Computed values

Q: What does LAK on r2SCAN geometries give for a Ga atom (bonded to 4 O at 1.81 to 1.87 Å) in amorphous multicomponent oxide with In, Ga and Zn cations in a mole ratio of 2:1:1 (defect-free, quenched sample 6) (remark: such values missed their lab check; a learned potential made the glass; the sign means little, as η is near 1)?
A: The ⁷¹Ga NMR quadrupolar coupling parameter C_Q is -12.3 MHz.

Task: estimate the DFT (r2SCAN) result for a Ga atom (bonded to 6 O at 1.88 to 2.34 Å) in amorphous InGaZnO4 (cooled at 270 K/ps) (defect-free, quenched sample 4) (remark: such values missed their lab check; a learned potential made the glass; the sign means little, as η is near 1).
Answer: ⁷¹Ga NMR quadrupolar coupling parameter C_Q 24.5 MHz and quadrupole asymmetry parameter η 0.96

Q: What does r2SCAN with semicore states give for a Ga atom (bonded to 4 O at 1.80 to 1.89 Å) (the lower in coupling of 2 such) in amorphous multicomponent oxide with In, Ga and Zn cations in a mole ratio of 4:2:3 (defect-free, quenched sample 2) (remark: such values missed their lab check; a learned potential made the glass)?
A: The ⁷¹Ga NMR quadrupolar coupling parameter C_Q is 16.9 MHz.

Task: estimate the HSE06 on r2SCAN geometries result for a Ga atom (bonded to 4 O at 1.79 to 1.90 Å) in amorphous indium gallium oxide with an atomic In:Ga ratio of 1:5 (defect-free, quenched sample 1) (remark: such values missed their lab check; a learned potential made the glass).
Answer: ⁷¹Ga NMR quadrupolar coupling parameter C_Q -24.0 MHz

Task: estimate the DFT (r2SCAN) result for a Ga atom (bonded to 5 O at 1.85 to 2.04 Å) in amorphous multicomponent oxide with In, Ga and Zn cations in a mole ratio of 1:4:1 (defect-free, quenched sample 1) (remark: such values missed their lab check; a learned potential made the glass).
Answer: ⁷¹Ga NMR quadrupolar coupling parameter C_Q -19.8 MHz and quadrupole asymmetry parameter η 0.53

Task: estimate the LAK on r2SCAN geometries result for a Ga atom (bonded to 4 O and 1 H; to 5 O without the defect; 1.82 Å from the defect) at an O vacancy holding two H (charge +2; as one H on metal and a hydroxyl; the missing O was bonded to 3 Ga; nearest metals Ga at 1.8 Å, Ga at 1.9 Å, Ga at 2.4 Å, Ga at 3.1 Å and Ga at 3.5 Å) in amorphous Ga2O3 (remark: such values missed their lab check; a learned potential made the glass).
Answer: ⁷¹Ga NMR quadrupolar coupling parameter C_Q 32.5 MHz

Q: What does LAK on r2SCAN geometries give for a Ga atom (neighbours O at 1.80, 1.80, 1.82 and 1.92 Å; nearest metal Zn at 2.91 Å; 2.46 Å from the defect) at interstitial H (charge +1; as a hydroxyl; nearest metals Ga at 2.5 Å, Zn at 2.5 Å, Zn at 2.5 Å, Zn at 2.6 Å and Zn at 2.9 Å) in amorphous multicomponent oxide with In, Ga and Zn cations in a mole ratio of 1:1:4 (remark: such values missed their lab check; a learned potential made the glass)?
A: The ⁷¹Ga NMR quadrupolar coupling parameter C_Q is 13.1 MHz and the quadrupole asymmetry parameter η is 0.66.

Task: estimate the HSE06 on r2SCAN geometries result for a Ga atom (bonded to 5 O at 1.85 to 2.04 Å) in amorphous In-Ga-Zn oxide (In:Ga:Zn = 1:3:2) (defect-free, quenched sample 3) (remark: such values missed their lab check; a learned potential made the glass).
Answer: ⁷¹Ga NMR quadrupolar coupling parameter C_Q -22.5 MHz